According to r2SCAN meta-GGA, DyRh3B2 (10-10) in No. 191 (DyRh termination above B) has a work function of 4.27 eV. According to r2SCAN meta-GGA, YTiGe (101) in No. 129 (a half-occupied layer of Ge termination above Ti) has a work function of 4.48 eV.